Calculated properties

cubic LaMgZnAl (space group F-43m) by r2SCAN -> shortest La–Al bond length 3.09 Å, shortest La–Zn bond length 3.09 Å, shortest Mg–Zn bond length 3.09 Å
triclinic Pb2CoPoO6 (space group P-1) by HSE06 -> calculated band gap Eg 1.17 eV
BaAg2Au (space group R3m) by r2SCAN -> nearest-neighbour spacing d(Ag–Ag) 2.79 Å, shortest Ag–Au bond length 2.82 Å, shortest Ba–Ag bond length 3.29 Å
tetragonal Mg2Rh4Pt2B (space group I4/mmm) by r2SCAN -> bandwidth of hyperbolic dispersion 0.00 eV, ⟨ε2^inter⟩ (800–2500 nm) 55
orthorhombic Ti5Ta2Pd (space group Fmm2) by r2SCAN -> spontaneous magnetization 0.016 T, spin polarisation P(EF) 5 %
triclinic C10H9NO6 (space group P-1) by r2SCAN+rVV10 -> ⟨q_Bader⟩(C) 0.44 e, ⟨q_Bader⟩(H) 0.10 e, ⟨q_Bader⟩(O) -0.95 e, ⟨q_Bader⟩(N) 0.40 e
orthorhombic Mn3CAs (space group Cmcm) by r2SCAN -> mean atoms-in-molecules (AIM) basin volume for Mn 10.6 Å3, mean atoms-in-molecules (AIM) basin volume for C 10.8 Å3, mean atoms-in-molecules (AIM) basin volume for As 19.3 Å3
monoclinic MnPo2O6 (space group P21/c) by r2SCAN+U shifted to the HSE06 gap -> E_onset (direct absorption, α = 1/μm) 3.59 eV, calculated absorption threshold measured from the band-gap energy 0.26 eV, E_onset (direct absorption, α = 10/μm) 4.04 eV, 589 nm absorption coefficient due to k-conserving transitions 0.00 per μm, ideal solar cell efficiency for a 0.5 μm thick absorber with direct absorption only 0.9 %
orthorhombic Li2TlF5 (space group Cmcm) by r2SCAN -> principal component of the electric field gradient at the lithium site -0.039 ×10²¹ V/m², asymmetry parameter η of the Li EFG tensor 0.57, Li quadrupolar coupling constant CQ (absolute value) 0.038 MHz, highest zero-field quadrupole resonance frequency of the Li nuclei 0.020 MHz, principal component of the electric field gradient at the thallium site 21.4 ×10²¹ V/m², asymmetry parameter η of the Tl EFG tensor 0.65
CuSiF6 (space group P-1) by r2SCAN -> shortest Si–F bond length 1.65 Å, shortest Cu–F bond length 1.93 Å
monoclinic RbCeNbO5 (space group C2/c) by HSE06 -> calculated lowest direct bandgap 3.97 eV, calculated Eg (with SOC) 3.83 eV, calculated minimum vertical band gap in the presence of SOC 3.85 eV
Y4Rh7Bi6 (space group Im-3m) by r2SCAN -> stiffness matrix element C11 182 GPa, stiffness matrix element C12 85.7 GPa, stiffness matrix element C44 51.3 GPa